r²SCAN+D3(BJ) run on Zr3S2Se4 in P3m1, trigonal finished: unit cell dimension a = 3.747 Å, length of lattice vector c = 18.20 Å, density ρ = 4.906 g/cm^3, average nearest-neighbor distance = 2.632 Å
GGA-PBEsol run on RhAgSe2 in R3m, rhombohedral finished: modulus of rigidity (Hill average) = 25.61 GPa, Young's modulus E in the Hill approximation = 70.39 GPa, elastic constant C11 = 123.3 GPa, elastic constant C12 = 62.96 GPa, elastic constant C13 = 81.25 GPa, elastic constant C33 = 157.8 GPa